DFT results

RPBE gives the (110) surface of Ti2CoNi (P4/mmm) (remark: on (110)) a RPBE energy barrier for dissociative chemisorption of CO2(g) of 0.00 eV.

RPBE gives the (11-20) face of rhombohedral HgIn4As4Se (R3m, #160) (remark: on (11−20), C next to In, O to As and In) a RPBE energy barrier for dissociative chemisorption of CO2(g) of 2.346 eV.

RPBE gives the (0001) face of trigonal Zn-Al compound ZnAl2 (P-3m1, #164) (remark: on the Al side of (0001), nearest to Al) a RPBE energy barrier for dissociative chemisorption of CO2(g) of 0.701 eV.

RPBE predicts that the (110) face of chalcopyrite CuGaTe2 (I-42d, #122) (remark: on (110), C next to Ga, O to Ga and Te) has a RPBE energy barrier for dissociative chemisorption of CO2(g) of 2.664 eV and an ETS for CO2 dissociation in RPBE of 2.66 eV.

RPBE predicts that the (112) face of tetragonal Mn2Fe4Ga2H (manganese iron gallium hydride) (P4/mmm, #123) (remark: on (112), next to Mn) has a RPBE energy barrier for dissociative chemisorption of CO2(g) of 0.362 eV.

RPBE gives the (110) face of cubic Ga4Bi3As (gallium bismuth arsenide) (P-43m, #215) (remark: on the Ga2BiAs side of (110), C next to Ga, O to Bi and Ga) a RPBE energy barrier for dissociative chemisorption of CO2(g) of 1.802 eV and an ETS for CO2 dissociation in RPBE of 1.80 eV.

RPBE gives the (10-2) face of monoclinic Fe-Co-Ga compound FeCo6Ga3 (P21/m, #11) (remark: on (10−2), C next to Co, O to Co and Fe) a RPBE energy barrier for dissociative chemisorption of CO2(g) of 0.596 eV and an ETS for CO2 dissociation in RPBE of 0.60 eV.

RPBE gives the (01-13) face of trigonal Ag-Al compound Ag7Al2 (P-3m1, #164) (remark: on (01−13), C next to Ag, O to Ag and Al) a RPBE energy barrier for dissociative chemisorption of CO2(g) of 1.059 eV, a RPBE energy of CO2 fragments coadsorbed on neighboring sites of 0.76 eV and an ETS for CO2 dissociation in RPBE of 1.06 eV.

RPBE gives the (011) face of orthorhombic Ba-In-Bi compound Ba3In4Bi4 (Immm, #71) (remark: on (011), C next to Ba, O to Ba and Bi) a RPBE energy barrier for dissociative chemisorption of CO2(g) of 1.417 eV, a ΔE‡(CO2* dissociation, RPBE) of 1.56 eV and an ETS for CO2 dissociation in RPBE of 1.42 eV.

RPBE gives the (010) face of orthorhombic Sr-Bi compound Sr3Bi5 (Fdd2, #43) (remark: on (010), C next to Sr, O to Bi and Sr) a RPBE energy barrier for dissociative chemisorption of CO2(g) of 0.944 eV, a ΔE‡(CO2* dissociation, RPBE) of 1.29 eV, an ETS for CO2 dissociation in RPBE of 0.94 eV and a RPBE energy of CO2 fragments coadsorbed on neighboring sites of 0.31 eV.

RPBE predicts that the (001) face of orthorhombic Cd2SnAs4 (cadmium tin arsenide) (Pnma, #62) (remark: on (001), C next to Cd, O to As) has a RPBE energy barrier for dissociative chemisorption of CO2(g) of 2.218 eV and an ETS for CO2 dissociation in RPBE of 2.22 eV.

RPBE predicts that the (20-23) surface of Li7Cd2 (P-3m1) (remark: on (20−23), with the saddle 1.48 eV below the gas) has a RPBE energy barrier for dissociative chemisorption of CO2(g) of 0.00 eV.

RPBE predicts that the (0001) surface of Pt3Se4 (R-3m) (remark: on the first side of (0001), nearest to Se) has a RPBE energy barrier for dissociative chemisorption of CO2(g) of 3.58 eV, a RPBE energy of CO2 fragments coadsorbed on neighboring sites of 2.76 eV and an ETS for CO2 dissociation in RPBE of 3.58 eV.

RPBE predicts that the (010) face of monoclinic Fe-Rh-In compound FeRh6In3 (P21/m, #11) (remark: on (010), C next to Rh, O to Fe and Rh) has a RPBE energy barrier for dissociative chemisorption of CO2(g) of 0.786 eV and an ETS for CO2 dissociation in RPBE of 0.79 eV.

RPBE predicts that the (10-14) face of hexagonal NdZnGe (neodymium zinc germanide) (P63/mmc, #194) (remark: on (10−14), with the saddle 0.70 eV below the gas) has a RPBE energy barrier for dissociative chemisorption of CO2(g) of 0.00 eV.

RPBE gives the (001) surface of PrCoGe (P4/nmm) (remark: on (001), with the saddle 0.11 eV below the gas) a RPBE energy barrier for dissociative chemisorption of CO2(g) of 0.00 eV.